Simulation summary

r2SCAN+D3(BJ)-ATM run on N₃V₂Zr in #155 finished: volume = 9.6 Å³ per atom
PBEsol+D3(BJ)-ATM run on Cl₄Cs₂I₂Sn in #139 finished: volume = 32.4 Å³ per atom
LDA run on Al₆AsP₃Sb₂ in #156 finished: volume = 23.0 Å³ per atom
r2SCAN+D3(BJ) run on ditin trioxide in #12, (001) biaxial strain, ε = -2% finished: volume = 15.2 Å³ per atom